We ran ωB97M-V//r²SCAN+rVV10 with a CCSD(T) cluster correction on the etch step (*O)3SiF + HF(g) + H2O(g) → (*O)2SiF2 + *OH + H2O(g) (HF breaking the Si-O back bond, with H2O as the proton's relay) on α-cristobalite SiO2(101) with 4.9 single silanols per nm² (1.63 nm² cell) (remark: not checked against measurements) and found that its E_ads of both molecules together before reaction (negative if bound) is -1.15 eV, its reaction energy from the separated reactants to the separated products is 0.19 eV and its reaction energy from the separated reactants to the adsorbed products, before desorption is -0.31 eV.